- La$_{3}$YAl$_{8}$(0001) surface (space group P3m1, #156), top layer La, then 3 Al: r2SCAN workfunction 1.75 eV
- chalcopyrite-type LiPN$_{2}$(101) surface, top layer half a layer of N, then Li, from the bulk band edges: HSE06 ionization energy 6.15 eV